Simulation summary

## Li2Ge2Te3 in R-3m
r2SCANh results
net magnetic moment: 0.00 μB/atom

## HgZn2Be7Te10 (mercury zinc beryllium telluride) in C2
r2SCAN+rVV10 results
formation energy: -0.42 eV/atom

## AgTe (silver telluride) in P-3m1
r2SCAN+rVV10 results
formation energy: 0.09 eV/atom

## CdGeS in Imm2, start: r²SCAN, carriers: electrons
G₀W₀@r2SCAN results
electron mass by G0W0, in the lightest direction: 0.10 mₑ
electron mass by G0W0, in the heaviest direction: 0.12 mₑ
assured density-of-states mass of the electrons by G0W0: 0.10 mₑ
complexity factor of the electrons by G0W0: 0.9
assured complexity factor of the electrons by G0W0: 0.9

## Bi3SbS6 in P2_1
r2SCAN+rVV10 results
bulk modulus: 24 GPa

## BeSiSb2 in Pna2_1
r2SCAN results
calculated band gap: 0.54 eV

## Y2Os3Si (yttrium osmium silicide) in P6_3/mmc
r2SCAN results
shear modulus: 59 GPa
Young's modulus: 161 GPa

## Sr7Mn4O13 in P21/c
r2SCAN+U results
bulk modulus: 91 GPa

## Zn2Ga3RhO8 in R-3m, temperature: 300, bands: hse06, carriers: electrons, doping: 19
strained cells' stresses (r2SCAN) results
longitudinal modulus, as AMSET was given it: 307 GPa

## HgIn3C2 (mercury indium carbide) in Pmma
r2SCAN results
net magnetic moment: 0.00 μB/atom

## YZrAl6 in P4/mmm
r2SCAN results
volume: 18.0 Å³/atom

## Be5Te4S in P2_1
r2SCAN+rVV10 results
volume: 20.6 Å³/atom